DFT results

Calculations on Li2DyNpO6 (R-3, #148) with r2SCAN shifted to the HSE06 gap yield a long-wavelength limit of the optical refractive index n∞ of 2.08, a high-frequency dielectric constant of 4.33, an index of refraction at 589 nm of 2.16, a long-wavelength birefringence of 0.030, a birefringence (λ = 589 nm) of 0.041 and a V-number of 17.

Calculations on CoRh2Ir (I4/mmm, #139) with HSE yield a theoretical VBM–CBM gap of 0.00 eV.